Calculated properties

## Nb2EuO6 [Pnma], europium-151 Mössbauer spectra
r2SCAN meta-GGA results
isomer shift against EuF3 (Eu): -9.6 mm/s
quadrupole coupling (Eu): 15.75 mm/s
field gradient Vzz (Eu): 12.5 ×10²¹ V/m²
field gradient's asymmetry (Eu): 0.04